Simulation summary

| compound | symmetry | case | functional | result |
|---|---|---|---|---|
| Ge2InO7Sc | C2, No. 5 | - | DFT (r2SCAN) | lattice constant a 6.658 Å; lattice constant b 8.752 Å; lattice constant c 4.924 Å |
| CN4Ti8 | R-3m, No. 166 | Mn on the Ti site (Mn_Ti) (3-fold site), 1 in every 16 substituted | DFT (PBEsol) | lattice constant a 5.926 Å; lattice constant c 14.49 Å; mean distance from the doped site to its 3 nearest neighbours 2.015 Å; change in volume per atom -1.042 % |
| PtRh2Sn | P4/mmm, No. 123 | - | DFT (r2SCAN) | lattice constant a 4.003 Å; lattice constant c 3.860 Å |
| 2H-Se2Ta | P63/mmc, No. 194 | Nb on the Ta site (Nb_Ta), 1 in every 8 substituted | r2SCAN+D3(BJ) | lattice constant a 3.453 Å; lattice constant c 12.97 Å; mean distance from the doped site to its 6 nearest neighbours 2.599 Å; change in volume per atom 0.284 % |
| OTi3Zn2 | P4132, No. 213 | - | DFT (r2SCAN) | lattice constant a 6.800 Å; density 6.134 g/cm³; mean distance to the nearest neighbour 2.248 Å; shortest distance between two atoms 2.117 Å |
| CoCu5Sn6 | R-3, No. 148 | - | DFT (r2SCAN) | lattice constant a 7.069 Å; lattice constant c 15.13 Å; density 8.282 g/cm³; mean distance to the nearest neighbour 2.540 Å; shortest distance between two atoms 2.479 Å |
| Ag8CuIn5 | P3m1, No. 156 | Zn on the Ag site (Zn_Ag) (site 6 of 8), 3.12% Zn doping | DFT (PBEsol) | lattice constant a 3.046 Å; lattice constant c 32.91 Å; mean distance from the doped site to its 12 nearest neighbours 2.827 Å; change in volume per atom -0.264 % |
| BrCl3Zn2 | Pmm2, No. 25 | Sb on the Zn site (Sb_Zn) (next to 2 Br and 2 Cl), 1 in every 8 substituted | r2SCAN+D3(BJ) | lattice constant a 3.831 Å; lattice constant b 3.722 Å; lattice constant c 11.19 Å; mean distance from the doped site to its 4 nearest neighbours 2.818 Å; change in volume per atom 6.769 % |
| CGeMn3 | Pm-3m, No. 221 | Zn on the Ge site (Zn_Ge), 1 in every 7 substituted | DFT (PBEsol) | lattice constant a 3.747 Å; mean distance from the doped site to its 12 nearest neighbours 2.687 Å; change in volume per atom 0.281 % |
| Hf4ScZn5 | P4/mmm, No. 123 | Ti on the Sc site (Ti_Sc), 1 in every 4 substituted | DFT (r2SCAN) | lattice constant a 3.267 Å; lattice constant c 16.51 Å; mean distance from the doped site to its 8 nearest neighbours 2.796 Å; change in volume per atom -0.818 % |
| Cu2ZnGaTe4 | I-42m | - | DFT (r2SCAN) | lattice constant a 5.956 Å; lattice constant c 12.16 Å |
| BaFeP2Rh | I-4m2, No. 119 | - | DFT (r2SCAN) | lattice constant a 3.875 Å; lattice constant c 12.59 Å; density 6.289 g/cm³; mean distance to the nearest neighbour 2.489 Å; shortest distance between two atoms 2.268 Å |
| AuInSn | P42/mmc | - | DFT (r2SCAN) | lattice constant a 4.683 Å; lattice constant c 6.683 Å |
| MoPdTa2 | P4/mmm, No. 123 | vanadium on the Mo site, 1 in every 8 substituted | DFT (r2SCAN) | lattice constant a 3.248 Å; lattice constant c 6.265 Å; mean distance from the doped site to its 8 nearest neighbours 2.720 Å; change in volume per atom -0.410 % |
| zinc-blende CdS | F-43m | Sc substituting for Cd, 1 in 16 | DFT (r2SCAN) | lattice constant a 5.897 Å; mean distance from the doped site to its 4 nearest neighbours 2.467 Å; change in volume per atom 0.984 % |
| MgZnSe2 | Pmn21 | Al substituting for Zn, 25% Al | DFT (r2SCAN) | lattice constant a 4.242 Å; lattice constant b 8.197 Å; lattice constant c 5.729 Å; mean distance from the doped site to its 4 nearest neighbours 2.454 Å; change in volume per atom 1.760 % |